DFT results

At the RPBE on rescaled r2SCAN geometries level, cleavage fracture on a (111) plane decorated with Te_Al substitutional defects in Al (Fm-3m) (3.63 Te atoms/nm² (1 per 4 primitive surface cells), charge-neutral supercell, cleaved between atomic layers 2.30 Å apart) (remark: not checked against measurements; the guests' form in the crystal is probably only metastable) shows a change in the rigid work of separation per Te atom (from the pure crystal's) of -0.94 eV, a peak traction (in rigid separation, estimated at r2SCAN's peak opening) of 6.96 GPa and a relative change in the peak traction (from the pure crystal's, estimated at r2SCAN's peak opening) of -35.6 %.